1. B20 CoSi(100) surface, top layer CoSi, then CoSi: DFT (r2SCAN) tensile surface stress averaged over directions 2.9 N/m
2. Ba2ScO4(001) surface [I4/mmm], top layer O, then Ba: DFT (r2SCAN) tensile surface stress averaged over directions 1.4 N/m
3. ErPtZn [Pnma], (210) surface, ending in Pt over Er: DFT (r2SCAN) tensile surface stress averaged over directions 1.1 N/m
4. B27 TiSi(210) surface, top layer Si, then Ti: DFT (r2SCAN) tensile surface stress averaged over directions 2.0 N/m
5. Sc4GeAs2Se [P2/m], (111) surface, ending in Sc4GeAs2Se over Sc4GeAs2Se: DFT (r2SCAN) tensile surface stress averaged over directions 1.6 N/m
6. Y3Mg3PdGa2 [P-62m], (10-10) surface, ending in Y over Ga: DFT (r2SCAN) tensile surface stress averaged over directions 0.4 N/m
7. SnP3(01-12) surface [R-3m], top layer a half-occupied layer of Sn, then P: DFT (r2SCAN) tensile surface stress averaged over directions -0.5 N/m
8. KPO2F2(001) surface [Pnma], top layer 2 F, then K: DFT (r2SCAN) tensile surface stress averaged over directions 0.2 N/m
9. CuIn3P2S2(114) surface [P-4m2], top layer CuIn3P2S2, then CuIn3P2S2: DFT (r2SCAN) tensile surface stress averaged over directions 0.2 N/m
10. NbRhGe(210) surface [Pnma], top layer Ge, then Nb: DFT (r2SCAN) tensile surface stress averaged over directions 2.5 N/m
11. Ti4IrAg(101) surface [P4/mmm], top layer Ti, then Ti and IrAg: DFT (r2SCAN) tensile surface stress averaged over directions 2.8 N/m
12. Ag4OF2 [C2/m], (310) surface, ending in Ag over F, Ag and O: DFT (r2SCAN) tensile surface stress averaged over directions 0.5 N/m
13. EuDyCuS3(100) surface [Pnma], top layer S, then Dy and S: DFT (r2SCAN) (remark: 4f levels left out) tensile surface stress averaged over directions 0.0 N/m
14. CaNiGa2(010) surface [Cmcm], top layer Ca, then 2 Ga: DFT (r2SCAN) tensile surface stress averaged over directions 0.1 N/m
15. half-Heusler MnIrSb(110) surface, top layer MnIrSb, then MnIrSb: DFT (r2SCAN) tensile surface stress averaged over directions 0.8 N/m
16. HoNiSi2(100) surface [Cmcm], top layer HoNiSi2, then HoNiSi2: DFT (r2SCAN) tensile surface stress averaged over directions 1.9 N/m